Calculated properties

With WC, we obtain for InMgBiH6 in P3m1 an atomic volume of 13.6 A^3/atom.
Calculations on hexagonal WMoSe<sub>2</sub>Te<sub>2</sub> in P-6m2, no. 187 with PBE+D3(BJ) yield an atomic volume of 21.8 A^3/atom.
With PET-OMat-S (machine-learned potential), we obtain for tetragonal AlVTe<sub>4</sub> in I-4, no. 82 a Hill shear modulus of 8.32 GPa, an E<sub>Hill</sub> of 20.91 GPa, a C11 of 22.89 GPa, a C12 of 7.78 GPa, a C13 of 10.51 GPa and a C33 of 26.13 GPa.
With PBEsol, we obtain for tetragonal TaGeSi in P4/mmm, no. 123 an E<sub>f</sub> of -0.38 eV per atom.
Calculations on V5P4Br4 in Cm with PBE yield an E<sub>f</sub> of -0.49 eV per atom.
Calculations on monoclinic TaVNb<sub>2</sub>O<sub>10</sub> in Cm, no. 8 (at a pressure of 10 GPa) with r2SCAN yield an atomic volume of 11.7 A^3/atom.
Calculations on orthorhombic TiRuIr<sub>2</sub>O<sub>8</sub> in Cmm2, no. 35 (+1.6% strain along the [010] axis, no transverse cell relaxation) with SevenNet-0 (machine-learned potential) yield an elastic strain energy of 3.641 meV per atom and a stress along the uniaxial loading direction (positive for tension) of 6.593 GPa.
With r²SCAN+SOC, we obtain for tetragonal calcium titanium trioxide (CaTiO<sub>3</sub>) in P4mm, no. 99 (keeping the PbTiO<sub>3</sub> lattice) a calculated minimum direct band gap of 3.299 eV. As measured, unstrained CaTiO3 (orthorhombic perovskite, Pnma) has a smallest direct gap of 3.5 eV (Gamma-Gamma, approximate).
Calculations on rhombohedral In<sub>2</sub>GaAlO<sub>6</sub> in R3, no. 146 with r2SCAN yield a calculated minimum direct band gap of 2.861 eV.
With HSE03, we obtain for tetragonal HS in P4<sub>1</sub>2<sub>1</sub>2, no. 92 a calculated minimum direct band gap of 4.654 eV.
With PET-OMat-S+D3(BJ) (machine-learned potential), we obtain for antifluorite dicopper sulfide a longitudinal sound velocity v<sub>l</sub> (polycrystalline) of 5.035 km s⁻¹, a speed of sound (shear waves, polycrystal) of 2.038 km s⁻¹ and a Debye temperature Θ<sub>D</sub> from the average sound velocity of 287.6 K. In experiments on it, the Debye temperature is 145 K (superionic cubic).
With PBE, we obtain for trigonal WMoN<sub>2</sub> in P3m1, no. 156 (biaxial ε<sub>∥</sub> = -1.5%, (10-10) plane) (remark: doubtful: the average over energy may be far from the value at the Fermi level itself, and can even change the other way) a density of states within about 0.2 eV of the Fermi energy of 0.675 states/eV per atom.